DFT results

Formula & Symmetry & System & Functional & Remark & Result \\
\hline
NbSi2 (niobium disilicide) & P6222 & aluminum dopant on a silicon site (Al_Si), element-rich limits at μ_i = μ_i(pure element) or where a vacancy formation energy reaches zero, other compounds neglected & PBEsol on r2SCAN geometries & not checked against measurements & Al impurity formation energy in the Nb-rich limit, referenced to bulk Al -0.57 eV; Al impurity formation energy in the Si-rich limit, referenced to bulk Al 0.42 eV \\
gas-phase ligand exchange Ru(CH3)Cp(CO)2 + AlCl3 → RuCpCl(CO)2 + Al(CH3)Cl2 & - & - & PBE0-D3(BJ)//ωB97X-D3(BJ) & not checked against measurements & 298 K reaction enthalpy 40.1 kJ/mol \\
the aqueous cleavage of the Ge-Ge bond of GeH2(OH)-GeH3 (a cluster model of germanium) by OH⁻ with N(CH3)4⁺ & - & 3 further explicit waters, etchant at 1 mol/L, its parts already together, associative path & PBE0-D3(BJ)/SMD//B3LYP-D4 & this method missed its lab check; ωB97M-V's barriers for Ge and SiGe are far above those from measured etch rates & Gibbs free energy of activation ΔG‡ at 25 °C for the greatest climb from the reactants or any previously reached minimum 66.9 kJ/mol; log10 of the pseudo-first-order Eyring rate constant per bond in s⁻¹ at 25 °C and 1 mol/L preassociated etchant 1.1 \\
amorphous InGaZnO4 with 6.9 OH groups/nm² & - & N atom (in C7H11NZr; bonded to 2 C and Zr, and to Ga of the surface) of the adsorbed product of the step O-H* + O-Zr(C5H5)(NMe2)2* → (O)2Zr(C5H5)(NMe2)* + HNMe2 (earlier: ZrCp(NMe2)3 binds at O-H and loses NMe2 as HNMe2), surface coverage 0.86 nm⁻² & HSE06 ΔSCF on r2SCAN+rVV10 geometries & not checked against measurements; one small patch, and a learned potential made the glass; the surface is metastable, as it has a lower form; the product may have lower forms & ΔE_B(N 1s) referenced to the mean of 3 N atoms bonded to 2 C and Zr in gas-phase CpZr(NMe2)3 1.32 eV \\
monoclinic hafnium oxide & P21/c & niobium dopant on a hafnium site paired with an indium dopant on a hafnium site (Nb_Hf–In_Hf), charge -1, spin 1/2, about C1 symmetry, nucleus: Hf with 7 O at 2.03 to 2.25 Å, 3.42 Å from the atom with the most spin & DFT-HSE06 & - & spin-up minus spin-down electron count in the atom's Voronoi cell 0.007 electrons; net s-electron spin within the atom's projector augmented-wave sphere 0.001 electrons; atomic d spin population ρ_d (PAW sphere) 0.006 electrons \\
O vacancy plus Cl close to the interface between orthorhombic-phase Hf0.5Zr0.5O2(100) and amorphous Al2O3 & - & in the amorphous Al2O3, 0.0 Å away from interface 1 & DFT-HSE06 & one site in one model; this method missed its lab check & Fermi energy, from the orthorhombic Hf0.5Zr0.5O2 VBM, at which charge states +2 and +1 are equally stable 1.41 eV; Fermi energy, from the orthorhombic Hf0.5Zr0.5O2 VBM, at which charge states +1 and -1 are equally stable 5.17 eV; Fermi energy, from the orthorhombic Hf0.5Zr0.5O2 VBM, at which charge states -1 and -2 are equally stable 5.55 eV \\
InMe3 adsorbed on hydroxylated α-Al2O3(1-102), with 4.1 terminal OH and 4.1 bridging OH per nm² & - & 0.82 intact molecules per nm² & r2SCAN+rVV10 & - & surface preparation energy (distortion to the adsorption geometry) 1.21 eV; E_def(adsorbate) 1.63 eV; interaction energy of the deformed adsorbate and surface -4.22 eV; E_ads,nl (nonlocal dispersion part of the adsorption energy) -0.44 eV \\
periclase (magnesium oxide) & - & hydrogen interstitial defect paired with a titanium dopant on a magnesium site (H_i–Ti_Mg), charge 0, spin 1/2, about Cs symmetry, nucleus: O with 5 Mg at 2.00 to 2.25 Å, 1 H at 2.01 Å and 1 Ti at 2.18 Å, 2.18 Å from the atom with the most spin & PBEsol on HSE06 geometries & the sign means little, as η is near 1 & electric quadrupole interaction constant eQV_zz/h of O-17 -1.22 MHz \\